Computed values

formula; symmetry; case; observed; method; remark; result
Ru3Ta2Pu; P4/mmm, tetragonal; -; -; r2SCAN, with independent particles; -; "film's extinction coefficient k at 193 nm 2.83; film's refractive index n at 193 nm 1.50; thickness for an optical density of 3 at 193 nm 38 nm"
ZnCdMg2S4; I-42m, tetragonal; -; -; r2SCAN+rVV10; -; lattice thermal conductivity in its best direction at 300 K by the Boltzmann equation in r2SCAN 10.53 W/(m K)
Ga2Ca(10-12) surface; P63/mmc, hexagonal; -; -; r2SCAN+rVV10; -; surface energy 1.1 J/m²
AgCuZnGeTe4; I-4; -; -; Boltzmann equation in r2SCAN+rVV10; without scattering by electrons; "ratio of the best direction's lattice thermal conductivity to the worst's at 300 K by the Boltzmann equation in r2SCAN 1.20; lattice thermal conductivity in its worst direction at 300 K by the Boltzmann equation in r2SCAN 2.82 W/(m K); mean lattice thermal conductivity at 300 K by the Boltzmann equation in r2SCAN 3.21 W/(m K)"
FeB-type HfSi; Pnma; -; -; r2SCAN, harmonic; -; "lowest optical phonon at Γ (negative if imaginary) by r2SCAN 111 cm⁻¹; highest phonon at Γ without the LO shift by r2SCAN 409 cm⁻¹; lowest phonon among the waves that double the cell (negative if imaginary) by r2SCAN 74 cm⁻¹; most imaginary phonon (negative, or 0 if there is none) by r2SCAN 0 cm⁻¹; top of the phonon spectrum by r2SCAN 419 cm⁻¹; mean phonon frequency by r2SCAN 237 cm⁻¹"
Pd2Si; P-62m, hexagonal; -; -; r2SCAN; -; "shear modulus 53 GPa; Young's modulus 146 GPa"
SnMgAg2Te4(001) surface; I-42m, tetragonal; -; -; r2SCAN+rVV10; -; ionization potential 5.3 eV
Ti2HfC3(010) surface; Immm, orthorhombic; -; -; r2SCAN; -; work function 4.4 eV
MgHo2Ge2; P4/mbm, tetragonal; -; -; r2SCAN; 4f moments left out; net magnetic moment 0.0 μB per atom
Sb2SeS2; R-3m, rhombohedral; -; -; HSE06+D3; -; volume 24 Å³ per atom
CsAsOF4; P21/c; (11-1) surface; -; r2SCAN+rVV10; -; surface energy 0.2 J/m²
eta-Hf3N2(01-15) surface; -; -; -; r2SCAN; -; work function 3.3 eV
Sc2Ra3O5I2; I4/mmm, tetragonal; -; -; HSE06, with r2SCAN's spin-orbit correction; -; calculated band gap in the photodiode 4.31 eV
Ti6ON2; Pnnm, orthorhombic; spin-orbit: if heavy; -; anisotropic Eliashberg theory in r2SCAN; -; superconducting temperature by anisotropic Eliashberg theory in r2SCAN, with any correction for spin-orbit coupling 0.0 K
1T-GeI2; -; -; formation enthalpy = -92 kJ/mol (298 K); rev-vdW-DF2; -; formation energy -0.3 eV per atom
Ga10NiLa3; Pmmm, orthorhombic; -; -; r2SCAN with the coupling to phonons; -; Sommerfeld coefficient γ in r2SCAN, with any correction for spin-orbit coupling 14.21 mJ/(mol K²)
Mg2Ge3O8; P4332, cubic; -; -; MPB, on r2SCAN with the gap of HSE06; -; shortest wavelength at which a waveguide's dispersion is anomalous 587 nm
Fe3MnTi2; P63/mmc, hexagonal; -; -; r2SCAN; -; "largest atomic moment 2.87 μB; magnetisation 1.00 T; size of the spin polarisation at Fermi level 32 %"
NdMo6Te8; R-3; -; -; r2SCAN+rVV10; -; "highest plasma frequency of any direction 1.48 eV; difference between the highest and the lowest plasma frequency 0.32 eV"
PtK2S2; Immm, orthorhombic; -; -; r2SCAN+rVV10; -; "density 4.74 g/cm³; energy above competing phases -120 meV/atom; cohesive energy 3.94 eV/atom"
BaGe2O5; Cmce, orthorhombic; -; -; r2SCAN, of the electrons alone, at long wavelengths; -; "birefringence 0.088; refractive index 1.941"
Fe2Ni5; C2/c; (11-3) surface; -; r2SCAN; -; surface energy 2.3 J/m²
Ba3SeO6; R-3, rhombohedral; -; -; r2SCAN; -; net magnetic moment 0.0 μB per atom
MoBa3O6; R-3, rhombohedral; -; -; r2SCAN; -; volume 18 Å³ per atom
GaRhSr2; R3m, rhombohedral; -; -; rev-vdW-DF2; -; formation energy -0.5 eV per atom
Mn3Ni2O8; C2/m, monoclinic; -; -; Boltzmann equation in r2SCAN+U; -; "share of the lattice thermal conductivity that is tunnelling between modes at 300 K by the Boltzmann equation in r2SCAN+U 1.00 %; mean width of the phonons, as a share of their frequency, in r2SCAN+U at 300 K 0.8 %"
RhPtTe3; R-3m, rhombohedral; -; -; r2SCAN+rVV10; -; formation energy -0.4 eV per atom
In2Sb2Se5; P-3m1, trigonal; -; -; r2SCAN+rVV10; -; "shear modulus 19 GPa; Young's modulus 48 GPa"
CeBN; Cmcm, orthorhombic; -; -; r2SCAN; -; "shear modulus 116 GPa; Young's modulus 279 GPa"
Al2Cu2Te3S; C2, monoclinic; -; -; an optimally tuned hybrid (PBE-based); -; "tuned share of exact exchange at short range 32.8 %; spread of the Wannier function that it's tuned on 3.11 Å²"
c-ZrO2; -; -; ZrO2 (cubic, Fm-3m): bulk modulus = 239 GPa (film, nanostructure, nanocrystalline, 5-10 nm grains, stabilizer-free, derived from indentation, nanoindentation); r2SCAN+rVV10; -; bulk modulus 262 GPa
X2-Sc2SiO5; -; -; -; the Bethe-Salpeter equation for an X-ray absorption spectrum (on r2SCAN's bands); -; cross-section at the first peak of the O K edge by the Bethe-Salpeter equation 1.83 Mb